Computed values

r²SCAN+rVV10 gives Pt3Hg2Bi2 [R-3m] a net moment of 0.00 μB per atom.
r²SCAN+rVV10 predicts that Pb3SnTe4 [P4/mmm] has a net moment of 0.00 μB per atom.
r²SCAN predicts that LiHf3N4 [R-3m] has a net moment of 0.00 μB per atom.
r²SCAN predicts that Ba2BiO2(PO4) [Cmc21] has a net moment of 0.00 μB per atom.
PBEsol gives AgAl2O4 [P21/m] a net moment of 0.00 μB per atom.
r²SCAN predicts that NaFe10Co12Bi2 [P4/mmm] (remark: the magnetic order is undecided) has a net moment of 1.99 μB per atom.
r²SCAN gives CsCl-type HfPd a net moment of 0.00 μB per atom.
r²SCAN predicts that NdAgOS [P4/nmm] (remark: 4f moments left out) has a net moment of 0.00 μB per atom.